Task: estimate the B3LYP-D4/C-PCM result for the aqueous cleavage of the Si-O bond of Si(OSiH3)(OH)F-OSiH3 (a cluster model of SiO2) by HF with H3O⁺ (3 further explicit waters, etchant at 1 mol/L, its parts already together, associative path) (remark: this method missed its lab check).
Answer: Gibbs free energy increase at 25 °C between the two points that define the ωB97M-V barrier 61.4 kJ mol⁻¹

Task: estimate the RPBE ΔSCF on r2SCAN+rVV10 geometries result for an S atom (in CH3S; bonded to C, and to 3 Ru of the surface) of reacted MeSH (split into CH3S (on Ru) and H (on Ru)) on clean (0001) surface of ruthenium (adsorbed at a surface density of 0.99 × 10¹⁴ per cm²) (remark: its lab check passed, but had no case like this; other products may be lower).
Answer: S 2p3/2 core-level binding energy relative to EF (calibrated against one experimental peak) 162.92 eV

Q: What does r2SCAN+rVV10//rev-vdW-DF2 give for B–O bond scission of BO* to B* + O* over Mo(321) (remark: not checked against measurements)?
A: The energy of reaction with all species adsorbed separately is -0.04 eV.

Q: What does r2SCAN give for Al diffusion along the coincidence interface of Cu(111) with N-terminated TiN(111) (matched at 4:3 surface cells, rotated by 30°, TiN strained by -2.4% and -2.4%) (remark: this method missed its lab check; an idealized interface)?
A: The Q along [-101] (formation + migration) is 0.94 eV, the Q along [1-21] (formation + migration) is 0.94 eV, the activation energy difference relative to bulk diffusion, along the easiest direction is -0.94 eV and the Qgb,min − Q_bulk + E_seg is -1.44 eV.

Q: What does harmonic transition-state theory on rev-vdW-DF2 give for the elementary step Ti(C6H6)(NH3)* → Ti(C6H6)(NH2)* + H* at the N/Ti-terminated (100) surface of TiN (remark: this method missed its lab check on barriers)?
A: The log₁₀ of the forward rate constant kf (s⁻¹) at 200 °C is 9.8, the log₁₀ of the forward rate constant kf (s⁻¹) at 300 °C is 10.2, the log₁₀ of the forward rate constant kf (s⁻¹) at 400 °C is 10.6 and the log10 of the reverse rate coefficient in s⁻¹ per surface site at 300 °C, for unit coverages of the reacting species is 4.7.

Q: What does RPBE give for a 3-atom Ag cluster on bare ZrN(100) (lowest form found, unreacted with the surface) (remark: the same calculation in r2SCAN+rVV10 missed its lab check)?
A: The energy gain per atom on clustering of isolated adatoms (positive if clustering is favorable) is 0.00 eV, the excess energy per atom relative to the bulk metal is 0.54 eV and the energy released per atom on forming the adsorbed cluster from free gas-phase atoms (positive if exothermic) is 1.47 eV.

Q: What does r2SCAN with semicore states give for an O atom (bonded to 2 In and 1 Zn at 1.90 to 2.16 Å) in amorphous In-Ga-Zn-O (In:Ga:Zn = 5:1:6) (no defects, quench #2) (remark: such values missed their lab check; a learned potential made the glass)?
A: The ¹⁷O quadrupolar coupling constant C_Q is 3.27 MHz.

Q: What does r2SCAN + Landauer transport give for the CsCl-type RuAl(110) / about 10 Å of melt-quenched Ta3SiN2 / CsCl-type RuAl(110) junction (energetically most favorable of 3 small supercell samples, bottom-to-top layer order, in-plane alignment with close-packed rows parallel) (remark: this method missed its lab check on sharp joins of pure metals; a learned potential made the glass; it has moments that may be an artifact)?
A: The AR is 4.16 fΩ m², the average electron reflection coefficient is 85.0 % and the Landauer conductance per unit area is 0.2041 ×10¹⁵ S/m².

Task: estimate the rev-vdW-DF2 result for SiF2I on Si-terminated C54-TiSi2(111).
Answer: shortest interfacial Si–Ti bond, adsorbate Si to surface Ti 2.56 Å, shortest bond from adsorbate Si to surface Si 2.83 Å, shortest interfacial I–Si bond, adsorbate I to surface Si 2.91 Å, length of the F–Si bond in the adsorbed state 1.62 Å and length of the Si–I bond in the adsorbed state 2.66 Å

Task: estimate the HSE06 result for tetragonal (P42/nmc) ZrO2 doped with 6.25 at.% Sn (cation basis) (fully relaxed Zr30Sn2O64 supercell, one special quasi-random structure) (remark: not checked against measurements).
Answer: calculated band gap (counting any defect levels) 5.79 eV

Q: What does rev-vdW-DF2 give for SiH3SiH2 adsorbate on NiSi2(111), Si-terminated (remark: this method missed its lab check)?
A: The ΔE_form (ref. SiH4(g) and H2(g)) is -0.72 eV.

Task: estimate the ωB97M-V//ωB97X-D3(BJ) result for cleavage of the free Pt(PF3) cation into Pt⁺ and a neutral PF3 fragment (remark: not checked against measurements; unsure, as CCSD(T) disagrees; includes a large, rough spin-orbit shift).
Answer: D(0 K) 2.79 eV

Q: What does r2SCAN+rVV10 give for a free-standing (001) film of 12 cation layers cut from polar orthorhombic (Pca21) ZrO2 (polar axis c, with 1 × (F⁻ added on the positive face and O replaced by F on the negative face) per 27 Å² cell) (remark: not checked against measurements; the k-mesh can miss a band edge)?
A: The ionization energy at the positive polar face is 6.66 eV, the ionization energy of the negative polar surface is 7.30 eV, the electron affinity (EA) on the face with positive polarisation charge is 2.70 eV, the E_vac − E_CBM at the negative polar face is 3.33 eV and the calculated band gap (counting any surface states) is 3.96 eV.

Q: What does B2GP-PLYP-D3(BJ)//ωB97X-D3(BJ) give for the gas-phase dissociative ionization e⁻ + RhMeCl2 → RhMeCl + Cl⁺ + 2 e⁻ (remark: not checked against measurements; a ground state's spin is unsure)?
A: The 0 K thermochemical limit for the reaction is 15.75 eV.

Task: estimate the transition-state theory on r2SCAN+rVV10 result for pentakis(dimethylamido)tantalum adsorbed on a full inhibitor layer of butanethiol (bound by BuSH → C4H9* + S* + ½ H2; 2.7 per nm²) on bare tungsten(110) (1.48 nm² surface unit cell, gas-phase pressure of 10 Pa) (remark: not checked against measurements; with estimated vibrations).
Answer: log10(equilibrium coverage) of the molecularly adsorbed species at 250 °C, as a fraction of sites and with reactions neglected -7.4

Task: estimate the PBEsol result for monoclinic (P21/c) ZrO2 with Gd on 12.5% of the cation sites, Ge on 6.25% of the cation sites and compensating vacancies on 3.12% of the O sites (stress-free, one quasi-random Zr26Gd4Ge2O62 cell) (remark: not checked against measurements).
Answer: smallest pseudocubic lattice constant 5.158 Å, intermediate pseudocubic lattice constant 5.193 Å and longest pseudocubic axis 5.364 Å

Q: What does optB88-vdW//rev-vdW-DF2 give for the loss of one O atom from adsorbed CHC(O)CF(O)O to the Cu(111) surface, leaving CHC(O)CFO* and O* (remark: not checked against measurements)?
A: The energy of reaction with all species adsorbed separately is -0.55 eV.

Q: What does ωB97M-V/SMD//B3LYP-D4 give for the intermediate in the aqueous cleavage of the Si-Si bond of Si(OH)3-SiH3 (a cluster model of silicon) by HF (3 further explicit waters, etchant at 1 mol/L, associative path; at this point: adduct)?
A: The bond order (Wiberg) of the Si–Si linkage to the departing fragment is 0.87, the IAO charge on the central Si atom is 1.56 e, the q_IAO(leaving Si) is 0.27 e and the Si-F Wiberg bond order (new bond) is 0.45.

Task: estimate the RPBE//r2SCAN+rVV10 result for the etch reaction AlF3(s) + 2 CH3CN(g) → AlF3(CH3CN)2(g) of bulk AlF3 in R-3c (remark: only r2SCAN+rVV10 has a lab check's verdict).
Answer: overall reaction energy per removed atom 0.49 eV

Task: estimate the ωB97M-V//ωB97X-D3(BJ) result for gaseous Mo(OH)3⁻ (anion of: trihydroxomolybdenum).
Answer: ground-state multiplicity 3

Q: What does transition-state theory on HSE06-D3(BJ)//r2SCAN+rVV10 give for the reaction [C2H3O2]* + HfCp2Me2 → Me* + [C2H3O2]Hf(C5H5)2Me (HfCp2Me2 = bis(cyclopentadienyl)dimethylhafnium) at a full inhibitor layer of acetic acid (bound by AcOH + NH2* → C2H3O2* + NH3; 4.3 per nm²), less one molecule per cell, on amorphous Si3N4 with 4.3 NH2 and 4.3 NH per 100 Å² of surface (1.16 nm² surface unit cell, gas-phase pressure of 10 Pa) (remark: not checked against measurements; its edge-sharing tetrahedra may be unusually reactive; one patch of a glass that a learned potential made; the slab has a lower form; with estimated vibrations)?
A: The log10(net TOF / s⁻¹) at 150 °C, without competing reactions is -18.8, the log10(net TOF / s⁻¹) at 250 °C, without competing reactions is -15.9 and the log10(net TOF / s⁻¹) at 350 °C, without competing reactions is -13.8.

Q: What does rev-vdW-DF2 give for CH2OH adsorbed on Si-terminated MnP-type RhSi(011) (axes b < a < c) (remark: this method missed its lab check)?
A: The ΔE_form with CH4, H2O and H2 gases as the energy reference is 0.87 eV.

Task: estimate the B2GP-PLYP-D3(BJ)//ωB97X-D3(BJ) result for the gas-phase dissociative ionization e⁻ + GeF2Cl → GeF2⁺ + Cl + 2 e⁻ (remark: not checked against measurements).
Answer: 0 K thermochemical limit for the reaction 13.10 eV

Task: estimate the rev-vdW-DF2 result for solid Os2(C5HF6N2)2(CO)6 (C5HF6N2 has SMILES FC(F)(F)c1cc(C(F)(F)F)[n-]n1) (molecular crystal, space group P-421m, 2 formula units per primitive cell).
Answer: closest intermolecular Os···O contact 4.19 Å